Computed values

A neutral Sr-on-La antisite (next to 1 La, 12 Rh and 3 Sr) in SrLa3Rh8 [R3m] (36-atom cell, from the pure elements) was studied in HSE06 hybrid DFT (remark: doubtful: it includes the strain energy of another functional's geometry), where its E_f equals 1.42 eV.
Rh_Yb[0] in C15 YbRh2 (supercell size: 24 atoms, chemical potential limit: Yb-rich) was studied in HSE06 hybrid DFT (remark: doubtful: it includes the strain energy of another functional's geometry), where its E_f equals 0.72 eV.
Within r²SCAN+rVV10, a neutral Ag vacancy in L12 AgCu3 [Pm-3m] (32-atom cell, Ag-rich) (remark: doubtful: it includes the strain energy of another functional's geometry) is found to have an E_f of 1.34 eV.
Within HSE06 hybrid DFT, Vac_Sc[0] (next to 3 Ga and 4 Si) in orthorhombic Sc4Ga3Si [Pmm2, no. 25] (32-atom supercell, elemental reference states) (remark: doubtful: it includes the strain energy of another functional's geometry) is found to have an E_f of 3.56 eV.
Within PET-OMAD-S (machine-learned potential), a neutral Cu vacancy (16-fold site) in Cu5Sn [F-43m] (24-atom cell, Cu-rich) is found to have an E_f of 0.47 eV.
Within r2SCAN meta-GGA, Vac_Ge[0] (site 2 of 3) in tetragonal Y2CuNi3Ge4 [P-4m2, no. 115] (30-atom supercell, elemental reference states) is found to have an E_f of 1.70 eV.
C_i[0] in trigonal Ba6RhSb2 [P31m, no. 157] (27-atom supercell, elemental reference states) was studied in DFT-LDA (remark: doubtful: it includes the strain energy of another functional's geometry), where its E_f equals 0.67 eV.
Within r2SCAN meta-GGA, Au_In[0] in tetragonal Ti2Pd2Au2InAl [P-4m2, no. 115] (32-atom supercell, elemental reference states) is found to have an E_f of 0.33 eV.
A neutral Al-on-Cu antisite in Hf3RhCu2Al3 [P31m] (54-atom cell, from the pure elements) was studied in DFT (PBEsol), where its E_f equals -0.32 eV.
Sb_P[0] in rhombohedral B4PAs2Sb [R3m, no. 160] (32-atom supercell, elemental reference states) was studied in MACE-MPA-0 (machine-learned potential), where its E_f equals 1.67 eV.
Sc_Zr[0] in tetragonal Sc3ZrSn2 [P-4m2, no. 115] (24-atom supercell, elemental reference states) was studied in r2SCAN meta-GGA, where its E_f equals -0.25 eV.
A neutral O interstitial in Ti2PtPd [Cmmm] (32-atom cell, from the pure elements) was studied in MACE-MPA-0 (machine-learned potential), where its E_f equals -3.37 eV.
Vac_As[0] (5-fold site) in tetragonal Hf2GeAs3 [P-4m2, no. 115] (24-atom supercell, elemental reference states) was studied in PET-OMat-S (machine-learned potential), where its E_f equals 2.25 eV.
Vac_Al[0] in tetragonal Cu2ZnAlTe4 [I-42m, no. 121] (32-atom supercell, elemental reference states) was studied in HSE06 hybrid DFT (remark: doubtful: it includes the strain energy of another functional's geometry), where its E_f equals 3.68 eV.
W_Al[0] (site 1 of 2) in trigonal WAlN2 [P3m1, no. 156] (32-atom supercell, elemental reference states) was studied in r2SCAN meta-GGA (remark: doubtful), where its E_f equals 2.72 eV.
A neutral O vacancy in Zr4C2NO [R-3m] (32-atom cell, from the pure elements) was studied in HSE06 hybrid DFT (remark: doubtful: it includes the strain energy of another functional's geometry), where its E_f equals 4.66 eV.